Calculated properties

Within r2SCAN+D3(BJ)-ATM, Zr incorporated on the Nb sublattice (Zr_Nb) (6-fold site) in CaNb3O6 (No. 71) (1 of 12 replaced) is found to have a density of states N(E) averaged over approximately EF ± 0.4 eV of 0.306 states/eV per atom. Within HSE06, Fe2PtPdNi2 (No. 123) (remark: doubtful: the cells may be in different spin or electronic states, so their differences needn't come from the stated change) is found to have a largest atomic spin magnetic moment of 3.497 Bohr magnetons. Within r²SCAN, Co2Pt3Ni4 (No. 12) is found to have a B0 of 229 GPa. Within PET-MAD-S 1.6 (machine-learned potential), SrMgAg (No. 62) is found to have an atomic volume of 28 Å³ per atom. The (001) face of rock-salt silver chloride (No. 225) (slab thickness = 8.2 Å) was studied in PBE0@PBE, where its E_vac − E_CBM equals 3.7 eV. When AgCl (Fm-3m) is measured, the electron affinity is 3 eV. Within r²SCAN, Pt3PdTe8 (No. 12) is found to have a density of states N(E) averaged over approximately EF ± 0.4 eV of 0.372 states/eV per atom. A neutral Sn vacancy (site 5 of 6) in Sn3Si2 (Cm) (30-atom cell) was studied in BLYP, where its density of states N(E) averaged over approximately EF ± 0.4 eV equals 0.256 states/eV per atom. Within r²SCAN, a neutral Cu interstitial in Ba3Hf2MnO9 (P-3m1) (30-atom cell, from the pure elements) (remark: doubtful: it includes the strain energy of another functional's geometry) is found to have an E_f of 4.3 eV.